First-principles data

When the Σ3 (111)[1-10] symmetric tilt grain boundary (coherent twin) in fcc Au is calculated with r2SCAN meta-GGA, the minimum Au-Au distance is 2.92 Å.
When Si on C's site in 4H-SiC (space group P63mc) (in its lowest form at each charge) is calculated with DD-r2SCAN (remark: not checked against measurements), the lowest eigenvalue of the elastic dipole tensor in charge state 0 (positive for lattice expansion) is 22.8 eV, the middle principal value of the elastic dipole tensor Pij at q = 0 (positive = expands the crystal) is 22.8 eV and the highest principal component of the elastic dipole tensor, P_max (charge state 0, positive for expansion of the host) is 23.2 eV.
When ZrO₂:Nd (18.8 cat%) in the monoclinic P21/c phase with compensating V_O on 4.69% of sites (stress-free, Zr₂₆Nd₆O₆₁ SQS supercell, one configuration) is calculated with HSE06 on r2SCAN+rVV10 geometries (remark: not checked against measurements; 4f levels left out), the computed Eg (counting any defect levels) is 5.34 eV.
We ran r2SCAN on r2SCAN+rVV10 geometries on intact adsorbed EtOH on bare InP(110) surface (0.68 nm⁻² coverage) and found that its adsorbate-induced vacuum level shift relative to the adsorbate-free surface is -0.49 eV.
When an In atom (bonded to 5 O at 2.04 to 2.30 Å) in amorphous In-Ga-Zn oxide (In:Ga:Zn = 2:3:1) (defect-free, quenched sample 2) is calculated with LAK on r2SCAN geometries (remark: such values missed their lab check, which had only other elements; a learned potential made the glass), the C_Q(¹¹⁵In) is -248 MHz.
We ran rev-vdW-DF2 on RuCl* + H* → Ru* + HCl* on an Al-terminated RuAl(100) slab (remark: this method puts whole depositions too far uphill) and found that its reaction energy for separately adsorbed reactants and products is 1.89 eV.
We ran ωB97M-V/SMD//B3LYP-D4 with 12 explicit outer waters on the acid dissociation C₂H₄N₃⁺ ⇌ C₂H₃N₃ + H⁺ in water (ligand, in any protonation state: 1,2,3-triazole) (remark: the method's mean absolute error on like measurements is 1.1 log units) and found that its −log Ka at 25 °C is 0.3 and its standard molar Gibbs energy of reaction at 25 °C is 1.8 kJ/mol.
We ran LAK + Boltzmann transport on Si-terminated fluorite-type NiSi₂(111) with one N adatom per surface cell (terminated with the top layer 0.78 Å above the next ((Ni)) layer, surface cell area 151 Å²) (remark: the same calculation in r2SCAN missed its lab check on pure metals) and found that its diffuse scattering fraction 1 - p (0 for specular scattering) is 0.551, its resistivity increase due to surface scattering times film thickness, per surface, for thick films is 17.27 μΩ cm nm, its σ_diff per defect is 6.2 Å² and its rise in ρd above the clean-surface value, normalised to one defect per nm² is 1.93 μΩ cm nm.
When Ti4P3 (space group I-43d) is calculated with r2SCAN+rVV10//rev-vdW-DF2 (remark: not checked against measurements), the formation free energy at 200 °C with harmonic phonons, referenced to solid Ti and black phosphorus is -1.260 eV atom⁻¹, the formation free energy at 300 °C with harmonic phonons, referenced to solid Ti and black phosphorus is -1.256 eV atom⁻¹ and the formation free energy at 400 °C with harmonic phonons, referenced to solid Ti and black phosphorus is -1.251 eV atom⁻¹.
When SrPtGe3 (space group I4mm) (r2SCAN structure) is calculated with r2SCAN + Boltzmann transport with a constant mean free path (remark: not checked against measurements), the transverse orbital magnetoresistance ratio averaged over three axes for field times mean free path of 100 T nm is 1.6 %, the transverse orbital magnetoresistance ratio averaged over three axes for field times mean free path of 1000 T nm is 39 %, the longitudinal orbital MR ratio [ρ(B) − ρ(0)]/ρ(0) at Bℓ = 100 T nm, three-axis mean is 0.65 % and the longitudinal orbital MR ratio [ρ(B) − ρ(0)]/ρ(0) at Bℓ = 1000 T nm, three-axis mean is 13 %.
When the reaction Ta(N(CH3)2)* → Ta(CH3NCH2)* + H* on Al-terminated Al3Ta(110) is calculated with harmonic transition-state theory on optB88-vdW//rev-vdW-DF2 (remark: the same calculation in rev-vdW-DF2 missed its lab check on barriers; the barrier may be too low, as DFT didn't follow the whole path), the log10 of the rate constant of the forward reaction in s⁻¹ at 200 °C is 7.7, the log10 of the rate constant of the forward reaction in s⁻¹ at 300 °C is 8.4, the log10 of the rate constant of the forward reaction in s⁻¹ at 400 °C is 8.8 and the log10 of the backward rate constant in site⁻¹ s⁻¹ at 300 °C and unit coverages is 10.8.
We ran ωB97X-D3(BJ) on gaseous Ru(acac)2(CO)2 (name: bis(acetylacetonato)dicarbonylruthenium) and found that its shortest center-to-ligand Ru-O distance is 2.049 Å, its maximum Ru–O distance (central atom to ligand) is 2.061 Å, its r(Ru-C) (center to ligand) is 1.879 Å, its C–Ru–C angle is 92 °, its narrowest C–Ru–O angle is 91 ° and its largest ∠C–Ru–O is 175 °.
We ran r2SCAN-D4//ωB97X-D3(BJ) on the gas-phase reaction MoH2Cp2 + Si(OH)(NH2)3 → MoH(OSi(NH2)3)Cp2 + H2 (second reactant: a molecular model of a silanol on nitride; surface modeled: silicon nitride) (remark: not checked against measurements) and found that its H(products) − H(reactants) at 298 K is 10.6 kJ/mol.
When the gas-phase dissociative ionization e⁻ + AlCl(OSiMe3) → AlCl⁺ + OSiMe3 + 2 e⁻ is calculated with ωB97M-V//ωB97X-D3(BJ) (remark: not checked against measurements), the 0 K thermochemical limit for the reaction is 12.76 eV.
We ran PBEsol + Boltzmann transport with a constant mean free path on C₃La₂Ni₅ (space group P4/mbm, no. 127) (structure optimized with r2SCAN) (remark: the same calculation in r2SCAN missed its lab check) and found that its effective carrier density derived from the magnitude of the averaged Hall coefficient at 295 K is 0.258 ×10²² cm⁻³ and its μH(295 K) per nm of mean free path is 3.45 cm2/V·s.
We ran r2SCAN-D4/SMD//B3LYP-D4 on Si-O bond breaking by HF₂⁻(aq) in SiO₂ modeled as a Si(OH)₃-OSi(OH)₃ cluster (no further explicit waters, etchant at 1 mol/L, associative path) (remark: this method missed its lab check; the change with temperature is unreliable; with so few waters the separated reactants lie too high, so the etchant seems too reactive) and found that its lg(k/s⁻¹) per bond from Eyring theory at 80 °C and c(etchant) = 1 mol/L is 6.0.